monoclinic Y2CuGa2 (space group C2/m, #12) / DFT-r2SCAN / mean Bader charge (Y) 1.61 e / mean Bader charge (Cu) -0.84 e / mean Bader charge (Ga) -1.19 e